Calculated properties

compound	case	method	remark	result
TiN(111), with a full layer of O in the places of the next N, and H on one O in three, carrying the product of O-H* + CoCp2 → O-Co(C5H5)* + CpH	reaction Co(C5H5)* + H2 → CoH(C5H5)* + H* (with that H on an atom that held the fragment), 0.93 nm² cell	RPBE//r²SCAN+rVV10	not checked against measurements; the precursor's own reaction is doubtful; the reference surface isn't in its lowest form	activation barrier (from the adsorbed state) 0.54 eV; transition-state energy (relative to the separated reactants) 0.52 eV; reaction energy (from the separated reactants to the adsorbed products) 0.36 eV
bare W(110) surface	reaction C7H18NO2Si* → C3H8N* + C4H10O2Si* at a full inhibitor layer of (3-aminopropyl)triethoxysilane (bound by APTES → SiC7H18NO2* + C2H5O*; 1.3 per nm²), 1.48 nm² cell	r²SCAN+rVV10	this method missed its lab check on layers' densities and losses; the products may lie far above their lowest places	reaction energy (to the adsorbed products) 0.09 eV
methylated amorphous SiO2 (a model of SiOCH), with 2.8 Si-CH3 and 1.4 OH per nm²	bis(1-dimethylamino-2-propoxo)copper adsorbed, 1.45 nm² cell	rev-vdW-DF2//r²SCAN+rVV10	not checked against measurements; one patch of a glass that a learned potential made; the slab may have a lower form	molecular adsorption energy (negative if bound) -1.29 eV
amorphous HfO$_2$ surface with an OH density of 6.7 nm⁻²	reaction [C4H9S]* + ZrCl4 → Cl* + [C4H9S]ZrCl3 at a full inhibitor layer of butanethiol (bound by BuSH + OH* → C4H9S* + H2O; 3.3 per nm²), 1.19 nm² cell	HSE06-D3(BJ)//r²SCAN+rVV10	not checked against measurements; one patch of a glass that a learned potential made	reaction energy (from the separated reactants to the separated products) 0.42 eV
bare Cu(111) surface	reaction HfCl4 → HfCl3* + Cl* at a full inhibitor layer of CF3C2H4SH (bound by CF3C2H4SH → C3H4SF3* + ½ H2; 6.1 per nm²), 1.48 nm² cell	rev-vdW-DF2//r²SCAN+rVV10	not checked against measurements; a higher saddle may lie on the way; a surface atom is drawn up, over an unknown barrier; an unconfirmed saddle	transition-state energy (relative to the separated reactants) 2.95 eV; activation barrier (from the adsorbed state) 3.25 eV; shift of the transition-state energy by the inhibitor (inhibited less uninhibited surface, each at its best site) 3.59 eV
bare Ru(0001) surface	(cyclopentadienyl)tris(dimethylamido)hafnium adsorbed on a full inhibitor layer of butyltrihydroxysilane (bound by Si(nBu)(OH)3 → SiC4H11O3* + ½ H2; 5.1 per nm²), 1.57 nm² cell, gas at 10 Pa	transition-state theory on r²SCAN+rVV10	not checked against measurements; with estimated vibrations	log10 of the equilibrium fractional coverage by the intact molecule, ignoring reactions (250 °C) -9.3